Simulation summary

SrCa₂Cu₉ in C2/m by r²SCAN => density of states within about 0.4 eV of the Fermi level 0.415 states/eV per atom
Mg10NiRh7Bi2 in I4/mmm, far pair by LDA => density of states within about 0.4 eV of the Fermi level 0.541 states/eV per atom
W2B in I4/mcm, Cr substituting for W, 1 in 16 by GGA-PBEsol => density of states within about 0.4 eV of the Fermi level 0.572 states/eV per atom
Ta in Pm-3n by GGA-PBEsol (remark: doubtful: the average over energy may be far from the value at the Fermi level itself, and can even change the other way) => density of states within about 0.4 eV of the Fermi level 1.089 states/eV per atom
SnGe₄Si in Pm, neutral Si-on-Sn antisite (SiSn) (next to 4 Ge), 24-atom supercell by r²SCAN => density of states within about 0.4 eV of the Fermi level 0.039 states/eV per atom
ordered HfGa₀.₅Al₁.₅ in R-3m, neutral Al-on-Ga antisite (AlGa), 24-atom supercell by r²SCAN => density of states within about 0.4 eV of the Fermi level 0.325 states/eV per atom
BaSrZn₂Sn₂ in P-3m1 by GGA-PBEsol => density of states within about 0.4 eV of the Fermi level 0.334 states/eV per atom
Mg2In9Ga in P4/mmm, Sn substituting for In (site 1 of 4), 11.1% Sn by LDA => density of states within about 0.4 eV of the Fermi level 0.506 states/eV per atom
CuAl2-type Ta₂Ni, Ge substitutional on Ni (GeNi), 25% Ge-doped by WC => density of states within about 0.4 eV of the Fermi level 0.830 states/eV per atom
Y3GeTe2 in C2/m, P substituting for Te (site 1 of 3), 1 in 12 by r²SCAN => density of states within about 0.4 eV of the Fermi level 0.290 states/eV per atom
B2 PdCu in Pm-3m, Mg substitutional on Pd (MgPd), 25% Mg-doped by AM05 => density of states within about 0.4 eV of the Fermi level 0.340 states/eV per atom
ScCoCuSn in F-43m, neutral Sn-on-Sc antisite (SnSc), 32-atom supercell by HSE (remark: doubtful: the cells may differ in a second way, such as a distortion that only some of them made, so their differences needn't come from the stated change) => density of states within about 0.4 eV of the Fermi level 0.443 states/eV per atom
Sn2SiGe3 in Pmm2, Bi substituting for Ge (next to 2 Ge and 2 Si), 1 in 12 by HSE => density of states within about 0.4 eV of the Fermi level 0.166 states/eV per atom
Y3Ru3Ga8 in C2/m, neutral Ga-on-Ru antisite (6-fold site), 28-atom cell by HSEsol => density of states within about 0.4 eV of the Fermi level 0.386 states/eV per atom
Sb₄Se₃ in R-3m, Te substitutional on Se (TeSe) (site 3 of 3), 5.56% Te-doped by LDA => density of states within about 0.4 eV of the Fermi level 0.127 states/eV per atom
Ti₇PtC₅ in R-3m, middle dopant pair by HSE => density of states within about 0.4 eV of the Fermi level 0.384 states/eV per atom
PtSbTe in P213 by GGA-PBEsol => density of states within about 0.4 eV of the Fermi level 0.469 states/eV per atom
Mg₂IrCuO₆ in R3, Ni substitutional on Cu (NiCu), 1 out of 4 by HSEsol (remark: doubtful: the cells may be in different spin or electronic states, so their differences needn't come from the stated change) => density of states within about 0.4 eV of the Fermi level 0.011 states/eV per atom
TiTa₂C₂ in C2/c by r2SCAN+D3(BJ)-ATM => density of states within about 0.4 eV of the Fermi level 0.477 states/eV per atom
A15 W₃Si by HISS => density of states within about 0.4 eV of the Fermi level 0.338 states/eV per atom
CaLaAgSi₃ in Fmmm by BEEF-vdW => density of states within about 0.4 eV of the Fermi level 0.388 states/eV per atom
Sc₃AsS₂ in C2/m, P substitutional on As (PAs), 1 out of 5 by WC => density of states within about 0.4 eV of the Fermi level 0.449 states/eV per atom
La₂FeZnC in P4/mmm by HSE => density of states within about 0.4 eV of the Fermi level 0.437 states/eV per atom
Ti₂AlC MAX phase in P6₃/mmc, Ir substitutional on Al (IrAl), 12.5% Ir-doped by HSE => density of states within about 0.4 eV of the Fermi level 0.376 states/eV per atom